DFT results

Compound	Space group	Case	Method	Remark	ΔE vs. P-1 order [meV per atom]
SnSiGe<sub>2</sub>O<sub>8</sub>	C2/m	ordered C2/m structure with 67% unlike-atom pairs	LDA	doubtful: it includes the strain energy of another functional's geometry	-11.68